Simulation summary

H2O* dissociation to OH* and H* on the Ru(0001) surface with 1.9 preadsorbed EtCp ligands per nm², in-plane cell area 1.59 nm² by harmonic transition-state theory on r²SCAN+rVV10//rev-vdW-DF2 (remark: the same calculation in rev-vdW-DF2 missed its lab check on clean surfaces' barriers) -> log₁₀ of the forward rate constant k_f (s⁻¹) at 200 °C 7.7, log₁₀ of the forward rate constant k_f (s⁻¹) at 300 °C 8.5, log₁₀ of the forward rate constant k_f (s⁻¹) at 400 °C 9.1, log10 of the reverse reaction rate per site in s⁻¹ at unit coverages and 300 °C 2.8